Simulation summary

r2SCAN+rVV10 gives Ba2AuP (space group R3m) (remark: without LO-TO splitting) a highest phonon wavenumber at q = 0 (without LO–TO splitting) of 209 cm^-1.

r2SCAN+U predicts that Sr2MnSn2O8 (space group C2/m) (remark: without LO-TO splitting) has a highest phonon wavenumber at q = 0 (without LO–TO splitting) of 628 cm^-1.

r2SCAN+U predicts that BaCaCo2F8 (space group P-1) (remark: without LO-TO splitting) has a highest phonon wavenumber at q = 0 (without LO–TO splitting) of 468 cm^-1.

r2SCAN meta-GGA predicts that Ag6MgS4 (space group P4_2/nmc) (remark: has imaginary modes; without LO-TO splitting) has a highest phonon wavenumber at q = 0 (without LO–TO splitting) of 387 cm^-1.

r2SCAN meta-GGA gives KInF4 (space group Pnma) (remark: without LO-TO splitting) a highest phonon wavenumber at q = 0 (without LO–TO splitting) of 560 cm^-1.

r2SCAN+U gives BaFeMo2O8 (space group C2/m) (remark: has imaginary modes; without LO-TO splitting) a highest phonon wavenumber at q = 0 (without LO–TO splitting) of 940 cm^-1.

r2SCAN+rVV10 predicts that TaClF8 (space group Pcca) (remark: has imaginary modes; without LO-TO splitting) has a highest phonon wavenumber at q = 0 (without LO–TO splitting) of 780 cm^-1.

r2SCAN meta-GGA predicts that Ag2PdIrF8 (space group P-1) (remark: without LO-TO splitting) has a highest phonon wavenumber at q = 0 (without LO–TO splitting) of 579 cm^-1.

r2SCAN meta-GGA predicts that Zr3O3N2 (space group Cm) (remark: without LO-TO splitting) has a highest phonon wavenumber at q = 0 (without LO–TO splitting) of 794 cm^-1.

r2SCAN+rVV10 gives K2S5 (space group P2_12_12_1) (remark: without LO-TO splitting) a highest phonon wavenumber at q = 0 (without LO–TO splitting) of 501 cm^-1.

r2SCAN meta-GGA predicts that Ta12NbO33 (space group C2) (remark: has imaginary modes; without LO-TO splitting) has a highest phonon wavenumber at q = 0 (without LO–TO splitting) of 1005 cm^-1.

r2SCAN+rVV10 predicts that C8H20BNaO4 (space group P2_12_12) (remark: without LO-TO splitting) has a highest phonon wavenumber at q = 0 (without LO–TO splitting) of 3105 cm^-1.

r2SCAN+rVV10 gives Ba2Sn2S5 (space group C2/m) (remark: has imaginary modes; without LO-TO splitting) a highest phonon wavenumber at q = 0 (without LO–TO splitting) of 331 cm^-1.

r2SCAN meta-GGA predicts that Ba2CaO3 (space group P-3m1) (remark: without LO-TO splitting) has a highest phonon wavenumber at q = 0 (without LO–TO splitting) of 445 cm^-1.

r2SCAN+U gives Mg3Fe3(PO4)4 (space group P1) (remark: without LO-TO splitting) a highest phonon wavenumber at q = 0 (without LO–TO splitting) of 1128 cm^-1.

r2SCAN meta-GGA predicts that BaSbF7 (space group P-1) (remark: without LO-TO splitting) has a highest phonon wavenumber at q = 0 (without LO–TO splitting) of 656 cm^-1.